DFT results

IrCu2NiAl4 (Pmm2) by GGA-PBEsol -> mass per unit volume 7.886 g cm⁻³, ⟨d_NN⟩ 2.519 Å, cell length a 2.947 Å, b-axis lattice constant 4.161 Å, lattice constant c 8.342 Å, mean bond length between the Cu site and its 8 nearest neighbours 2.563 Å
hexagonal InBN2 (P-6m2) by rev-vdW-DF2 -> mass per unit volume 4.406 g cm⁻³, ⟨d_NN⟩ 1.879 Å, cell length a 3.254 Å, mean bond length between the In site and its 3 nearest neighbours 1.879 Å